First-principles data

r2SCAN+rVV10 gives wurtzite Al0.83Sc0.17N with Y on 4.17% of the cation sites (stress-free, one quasi-random Al38Sc8Y2N48 cell) (remark: the same calculation in HSE06 missed its lab check) a theoretical band gap (counting any defect levels) of 4.1 eV.

HSE06 on r2SCAN+rVV10 geometries predicts that perovskite SrHfO3 with 2 substitutional Nb_Hf and 1 V_Sr in 8 formula units (lowest in energy of the arrangements tried, cell shape and volume relaxed, space group P1) (remark: not checked against measurements) has a theoretical band gap of 4.7 eV.

r2SCAN+rVV10 predicts that Hf-doped SrTiO3 perovskite (1 Hf replacing Ti per 4 f.u.) (biaxially strained (001) film, ε = -1%, space group P4) (remark: not checked against measurements; functionals give different space groups; for one orientation of the dopants) has a theoretical band gap of 2.5 eV.

HSE06 on r2SCAN+rVV10 geometries predicts that polar orthorhombic (Pca21) Hf0.5Zr0.5O2 with Al on 12.5% of the cation sites and Ta on 12.5% of the cation sites (all stresses relaxed to zero, one SQS model Hf12Zr12Al4Ta4O64, homogeneous (not domain-wall) switching with polar and spacer layers swapped) has a theoretical band gap (at the transition state) of 5.5 eV.